1. Y-Zn-In compound Y₂ZnIn [#123], (110) surface, 10.1 Å thick layer: DFT (PBEsol) electron work function 3.69 eV